Calculations on the band of the torsion of OH bonded to Si (mixed with the bend of OH bonded to Ta; the higher in wavenumber of 2 such; one mode per cell) at the reacting site before the step Ta-O-H* + HfCl4 → Ta-O-HfCl3* + HCl (earlier: TaCl5 binds at O-H and loses Cl as HCl, then H2O replaces the grafted group's Cl with OH, releasing HCl (four times)) on SiO2(101) (α-cristobalite, 4.9 single silanols/nm²) (cell area 1.6 nm²) with PBEsol (remark: such values missed their lab check in r2SCAN+rVV10) yield a vibrational frequency in the harmonic approximation of 1037 1/cm. Calculations on the band of the Si-C stretch of CH3 bonded to Si (one mode per cell) at the reacting site after the step SiH3CH3(g) → SiH2CH3* + H* (at the two atoms of one dimer (bare Si and bare Ge)) on clean Si(001)-(2×1) surface (cell area 2.4 nm²) with PBEsol (remark: the product may have lower forms) yield a vibrational frequency in the harmonic approximation of 697 1/cm.